Calculated properties

tetragonal yttrium oxyiodide (YOI) (space group P4/nmm) | DD-r2SCANH with spin-orbit coupling | calculated band-gap energy: 5.06 eV
LiZnSb (space group F-43m) | DFT-r2SCAN | calculated band-gap energy: 0.84 eV